Simulation summary

1. amorphous phase of In-Ga-Zn-O with 1:4:1 cation stoichiometry, O atom (neighbours Ga at 1.84 Å (which has 4 O), Ga at 1.87 Å (5 O), In at 2.19 Å (5 O)), quenched structure 4, no defects: r2SCAN meta-GGA (remark: not checked against measurements; a learned potential made the glass) O 1s binding energy shift without final-state effects, relative to the O average in the defect-free film 0.06 eV
2. hydroxylated HfO2(001) of the monoclinic phase, with 7.6 bridging OH groups per nm², reaction O-Zr(NMe2)3* + H2O → O-Zr(NMe2)2(OH)* + HNMe2 (co-reactant's ligand exchange; following O-H* + Zr(NMe2)4 → O-Zr(NMe2)3* + HNMe2; the grafted Zr is bonded to two O and one OH of the surface), 1.06 nm² surface cell: transition-state theory on HSE06-D3(BJ)//r2SCAN+rVV10 (remark: r2SCAN+rVV10 missed its lab check on barriers; a higher saddle may lie on the way; a lower path may exist; the barrier may be largely the molecule's release from another site) log10(k/s⁻¹) from the adsorbed state at 400 °C 8.7
3. mixed H/Cl-terminated Ge(110), made from the one-H-per-top-Ge-atom surface by replacing 4.4 H per nm² with Cl, reaction H(surface) + 1/2 Cl2(g) → Cl(surface) + 1/2 H2(g), surface unit cell of 1.36 nm²: RPBE//r2SCAN+rVV10 (remark: r2SCAN+rVV10 missed its lab check on metals) average ΔE of reaction over the coverage range from zero to the present coverage -1.32 eV
4. reaction H2* → 2 H* on Ru(10-15) precovered with 1.8 chd per nm², 1.69 nm² cell, chd: 1,3-cyclohexadiene: harmonic transition-state theory on rev-vdW-DF2 (remark: this method missed its lab check on clean surfaces' barriers) log10 k_b (s⁻¹ per site, unit coverages) at 300 °C 7.0, common logarithm of the reaction probability per surface collision from the gas phase at 300 °C, layer blocking not included 0.0
5. coherent epitaxial Si0.5Ge0.5 film on Si(001), Si vacancy (charge -1; spin moment 1 μB; 4.9 Å into the Si0.5Ge0.5 from the interface; nearest its centre are Si at 1.9 Å, Si at 1.9 Å and Ge at 2.0 Å) in a stack: PBEsol on HSE06 geometries (remark: atoms' shifts narrowly missed their lab check; one small model of the interface) defect-induced initial-state Si 2p binding-energy shift averaged over 2 atoms 1.9 Å from the defect center 0.30 eV, defect-induced Ge 2p BE shift in the initial-state approximation (one atom, 2.0 Å from the defect center) -0.47 eV, defect-induced Ge 2p BE shift in the initial-state approximation (one atom, 2.1 Å from the defect center) -0.48 eV, defect-induced Si 2p BE shift in the initial-state approximation (one atom, 3.5 Å from the defect center) 0.14 eV, defect-induced Ge 2p BE shift in the initial-state approximation (one atom, 3.5 Å from the defect center) -0.07 eV, defect-induced initial-state Ge 2p binding-energy shift averaged over 2 atoms 3.7 Å from the defect center -0.21 eV
6. GaAs (gallium monoarsenide), Mg_Ga–O_As complex, charge -2, atom: O with 2 Ga at 1.92 Å and 1 Mg at 1.99 Å, part of the defect: HSE06 ΔSCF on r2SCAN geometries (remark: such values missed their lab check; one k-point can split like atoms by about 0.3 eV) O 1s XPS chemical shift vs. O on the As site (q = +1) -1.41 eV
7. amorphous gallium-zinc oxide (1:5 Ga:Zn), O atom (bonded to 1 Ga and 2 Zn; to 1 Ga and 3 Zn without the defect; 3.26 Å from the defect) at an O vacancy holding two H (charge 0; as two H on metals; the missing O was bonded to 2 Ga and 1 Zn; nearest metals Ga at 1.8 Å, Zn at 2.0 Å, Ga at 2.8 Å, Zn at 3.2 Å and Zn at 3.3 Å): HSE06 on r2SCAN geometries (remark: such values missed their lab check; a learned potential made the glass; includes a lasting rearrangement of the glass) ¹⁷O C_Q 3.03 MHz
8. bare Ir(111), N atom (in C8H20N2Si; bonded to H, C and Si, and to Ir of the surface) of reacted SiH2(NHtBu)2 (split into C8H20N2Si (on Ir) and 2 × H (on Ir)), coverage 0.63 per nm²: r2SCAN ΔSCF on r2SCAN+rVV10 geometries (remark: not checked against measurements; other products may be lower) core-level N 1s binding-energy shift (relative to N bonded to H, C and Si in gaseous SiH2(NHtBu)2, after adding the adsorbate-free surface's work function) 0.37 eV, initial-state part of the N 1s shift (relative to N bonded to H, C and Si in gaseous SiH2(NHtBu)2, after adding the adsorbate-free surface's work function) 3.18 eV, final-state (screening) part of the N 1s shift (relative to N bonded to H, C and Si in gaseous SiH2(NHtBu)2, after adding the adsorbate-free surface's work function) -2.81 eV